First-principles data

compound	symmetry	case	functional	remark	result
hafnium zirconium niobium sulfide Hf$_2$ZrNbS$_8$	#156	-	r2SCAN+D3(BJ)	-	density of states within about 0.4 eV of the Fermi level 0.216 states/eV per atom
CaOCl	#12	-	MACE-MPA-0+D3(BJ) (machine-learned potential)	-	volume 19 Å³/atom
intermetallic BaLaSr$_2$Zn	#63	-	r²SCAN	-	volume 44 Å³/atom
calcium magnesium molybdenum oxide CaMgMo$_2$O$_8$	#3	-	PBEsol	-	calculated band gap 2.7 eV
intermetallic Ni$_3$Cd$_4$	#139	-	PET-OMat-S (machine-learned potential)	-	elastic Debye temperature 220.1 K
hafnium titanium niobium nitride HfTiNbN$_3$	#156	-	PBEsol	-	bulk modulus 297 GPa
Ba$_2$Ni$_2$As$_2$N	#2	-	HSE06	-	calculated band gap 0.0 eV
1T-NbSe2	P-3m1	Re substituting for Nb, 1 in 9	BEEF-vdW	doubtful: it includes the strain energy of another functional's geometry	substitution energy 1.4 eV
gold antimonide Au$_3$Sb$_2$	#14	gallium atom occupying a gold lattice site (GaAu) (6-fold site), 1 of 18 replaced	r²SCAN	-	density of states within about 0.4 eV of the Fermi level 0.349 states/eV per atom
CsSrCO$_3$F	#38	sodium atom occupying a strontium lattice site (NaSr), 1 of 4 replaced	r²SCAN	-	substitution energy 5.3 eV
lanthanum oxide La$_2$O$_3$	#167	nitrogen atom occupying an oxygen lattice site (NO), 1 of 18 replaced	PBEsol	-	net spin moment of the cell 1 μB; largest spin moment on one atom 0.677 μB
SbSeCl	#166	2D slab, layer count 5	HSE12+SOC	-	calculated smallest direct gap 1.558 eV; hole mass (harmonic mean over directions) 2.081 m_e
platinum indium fluoride PtInF$_6$	#12	-	r2SCAN+D3(BJ)	-	lattice constant a 5.318 Å; lattice constant b 8.252 Å; lattice constant c 5.298 Å; density 6.258 g/cm³; mean distance to the nearest neighbour 1.998 Å; β of the conventional cell 104.6 °
Mg2SeI2	-	sheet	PBEsol+D3	-	electron affinity 3.5 eV
In$_2$TeS$_4$	#12	-	LDA	-	calculated band gap 0.8 eV
Ti3SiO8	Immm	-	rigid-ion Morse (force field)	-	volume 10 Å³/atom
6R-TaS$_2$	-	carbon atom occupying a sulfur lattice site (CS) (site 3 of 4), 1 of 16 replaced	r2SCAN+D3(BJ)	-	lattice constant a 3.353 Å; lattice constant c 36.02 Å; mean distance from the doped site to its 3 nearest neighbours 2.031 Å; change in volume per atom 1.464 %
In4Ga4As3Sb5	Pmm2	Se substituting for As (site 3 of 3), 1 in 6	HSE06	-	calculated gap between filled and empty levels 0.000 eV
intermetallic Nb$_8$Pd	-	(001)-oriented film, roughly 14 Å in thickness, corresponding to a {110} face of the cubic parent	HISS+SOC	-	calculated band gap 0.0 eV
CrSb$_3$S$_8$	#166	2D slab, number of layers: 1	r2SCAN+rVV10	-	mean distance to the nearest neighbour 2.477 Å; height between the outermost atoms 3.118 Å; lattice constant a 7.230 Å
rubidium lead telluride Rb$_2$PbTe$_2$	#72	neutral tellurium vacancy (VTe), 30-atom host supercell	r²SCAN	-	mean outward shift of the defect site's first shell of neighbours 0.187 Å; largest shift of a host atom 0.832 Å
TaS$_2$H	#160	neutral tantalum vacancy (VTa), relative to the pure elements, supercell of 28 atoms	LDA	doubtful: it includes the strain energy of another functional's geometry	defect formation energy 9.4 eV
gallium aluminum arsenide GaAl$_4$As$_5$	#119	-	LDA	-	hole mass (harmonic mean over directions) 0.194 m_e
HgZn4S3Se2	Imm2	-	PET-OMat-S+D3(BJ) (machine-learned potential)	-	energy of formation -0.6 eV/atom